formula	system	experiment	theory	remark	result
ZnSnAs2(101)/CuInSe2(101) junction, coincidence cell 2	-	-	r2SCAN+rVV10 with HSE06 band edges	this method missed its lab check	valence band discontinuity ΔEv (positive if higher in ZnSnAs2) 0.45 eV; conduction band discontinuity ΔEc (positive if higher in ZnSnAs2) 0.35 eV
ZrSi2(021) on top of PtSi(101)	-	-	r2SCAN+rVV10	-	W_sep 2.89 J/m²; shortest interfacial contact distance 2.40 Å; Φ(ZrSi2) − Φ(PtSi) -0.25 eV
cubic HfO2(110) (distorted by relaxation) on top of IrO2(100)	-	-	r2SCAN+rVV10	this method missed its lab check	film material's bulk k-value (static, out-of-plane) 31.9; bulk-crystal electronic permittivity of the film material in the film's out-of-plane direction 4.93
TiAl(101)/zircon-type YPO4(100) interface	-	-	r2SCAN+rVV10	-	interface spacing 1.91 Å
KHoS2(0001)/Ag3PS4(100) junction	-	-	r2SCAN+rVV10 with HSE06 band edges	4f levels left out	valence band discontinuity ΔEv (positive if higher in KHoS2) 0.65 eV; conduction band discontinuity ΔEc (positive if higher in KHoS2) 1.54 eV
Au3In–InGaP2(001) interface	-	-	r2SCAN with HSE06 band edges	this method failed its lab check	n-type Schottky barrier 1.03 eV; p-type Schottky barrier 0.71 eV
InAs(110)/cubic ZnS(110) junction	-	-	r2SCAN+rVV10 with HSE06 band edges	-	valence band discontinuity ΔEv (positive if higher in InAs) 1.41 eV; conduction band discontinuity ΔEc (positive if higher in InAs) -1.70 eV
SiC(100) (F-43m)/Cu2CdSnTe4(001) junction	-	-	r2SCAN+rVV10 with HSE06 band edges	-	valence band discontinuity ΔEv (positive if higher in SiC) -2.19 eV; conduction band discontinuity ΔEc (positive if higher in SiC) -0.47 eV
a-ZrO1.71N0.19 on a 3C-SiC substrate	-	-	r2SCAN	a learned potential made the glass; this method failed its lab check	density of the insulating layer 5.186 g/cm^3; gate dielectric optical permittivity ε_opt 4.748
MgO(100) on top of InGaAs2(001) [zincblende (100)]	-	-	r2SCAN+rVV10	-	W_sep 0.67 J/m²; shortest interfacial contact distance 2.02 Å; interfacial dipole -1.85 eV
a-Hf0.6La0.4O1.1N0.47 on a GaN substrate	-	-	r2SCAN with hybrid band edges	a learned potential made the glass; this method failed a lab check: barrier for electrons	conduction band discontinuity ΔEc (positive if higher in Hf0.6La0.4O1.1N0.47) 1.301 eV
tellurium replacing silicon at the interface between TiSi(101) and Si(001)	1.69×10¹⁴ per cm²	-	r2SCAN	a nearly equal site gives another shift; a lone dopant may differ; an idealized interface; this method failed its lab check	energy of segregation to the interface from within TiSi -1.46 eV; impurity energy in bulk TiSi relative to bulk silicon 0.17 eV; Schottky barrier height change for electrons relative to the clean interface -0.04 eV
SrTiO3/LaGa0.75Y0.25O3 heterostructure, (001) orientation, at the in-plane lattice constant of LaGa0.75Y0.25O3	-	-	a dielectric-dependent hybrid with spin–orbit coupling	-	valence band discontinuity ΔEv (positive if higher in SrTiO3) 0.376 eV; calculated energy gap of SrTiO3 3.379 eV; calculated energy gap of LaGa0.75Y0.25O3 6.266 eV
Fd-3m Si(110) on I-42d CuInS2(110)	-	the interface of Si with CuInS2: valence band offset 0.08 eV (in size, core-level XPS)	r2SCAN+rVV10 with dielectric-dependent hybrid r2SCAN band edges	-	valence band discontinuity ΔEv (positive if higher in Si) 0.35 eV
YGe(010) on top of CaSO4(100)	-	-	r2SCAN+rVV10	this method failed a lab check: work of separation	W_sep 0.54 J/m²
Cu(111)/trigonal boria-type B2O3(01−11) interface	-	-	r2SCAN+rVV10	this method failed a lab check: a work of adhesion's change between two substrates	W_sep 0.37 J/m²; interfacial work of adhesion (bounded above by 2γ of the metal) 0.37 J/m²; angle of contact 143 deg
TaN(10-10) (P-6m2) on top of LaCuOS(001)	-	-	r2SCAN+rVV10	-	shortest interfacial contact distance 1.95 Å; interfacial dipole 0.99 eV
YB2–GaN(0001) interface	-	-	r2SCAN	-	interfacial energy per unit area (γ_int) 0.30 J/m²
amorphous Hf0.8La0.2O1.9 on GaN	-	-	dielectric-dependent PBE0	a learned potential made the glass	calculated forbidden gap width of the dielectric 6.217 eV
In(101)/orthorhombic perovskite-type LaInO3(100) interface	-	-	r2SCAN+rVV10	-	interface spacing 2.12 Å
amorphous Y0.9Ta0.1O1.6 on GaN	-	-	r2SCAN with hybrid band edges	a learned potential made the glass	valence band discontinuity ΔEv (positive if higher in GaN) 1.193 eV
ZrGe(110) on top of SiGe(110)	-	-	r2SCAN+rVV10	this method failed a lab check: work of separation	W_sep 2.08 J/m²
ZnTe(100)/cubic CdSe(100) junction, coincidence cell 3	-	the interface of ZnTe with CdSe: conduction band offset 1.35 eV (ZnTe's edge is the higher, film)	r2SCAN+rVV10	this method missed its lab check	conduction band discontinuity ΔEc (positive if higher in ZnTe) 1.51 eV
β-(Al0.625Ga0.375)2O3/β-AlGaO3 heterostructure, (001) orientation, at the in-plane lattice constant of β-AlGaO3	-	-	a dielectric-dependent hybrid with spin–orbit coupling	-	conduction band discontinuity ΔEc (positive if higher in β-AlGaO3) -0.213 eV; calculated energy gap of β-(Al0.625Ga0.375)2O3 6.644 eV; calculated energy gap of β-AlGaO3 6.349 eV
largely disordered La–a-HfO2 interface, interfacial oxygen 7 nm⁻²	-	-	r2SCAN	a learned potential made the glass	work function of the separated electrode 2.793 eV
Nb2AlC on GaAs(001)	-	-	r2SCAN	-	interfacial energy per unit area (γ_int) 0.64 J/m²
Pm-3m MgAg(100) on Pnma LaYO3(100)	-	-	r2SCAN+rVV10	this method failed a lab check: work of separation	W_sep 1.34 J/m²
amorphous Al2Zr2O7 on 4H-SiC	-	-	r2SCAN with hybrid band edges	a learned potential made the glass; this method failed a lab check: barrier for electrons	conduction band discontinuity ΔEc (positive if higher in Al2Zr2O7) 0.687 eV
NbP(101) on top of InGaAs2(100) [zincblende (110)]	-	-	r2SCAN+rVV10	this method failed a lab check: work of separation	W_sep 1.72 J/m²
C2/m Al2O3(100) on Pmmm KAuO2(010)	-	-	r2SCAN+rVV10	-	W_sep 0.29 J/m²; shortest interfacial contact distance 2.95 Å; interfacial dipole 0.61 eV
ferroelectric orthorhombic HfO2(100)/BaTe(100) junction	-	-	r2SCAN+rVV10 with HSE06 band edges	-	valence band discontinuity ΔEv (positive if higher in HfO2) -3.18 eV; conduction band discontinuity ΔEc (positive if higher in HfO2) 0.82 eV
Ca(111) on Sc2O3(110) (bixbyite structure)	-	-	r2SCAN+rVV10	this method failed a lab check: a work of adhesion's change between two substrates	W_sep 1.17 J/m²; interfacial work of adhesion (bounded above by 2γ of the metal) 1.12 J/m²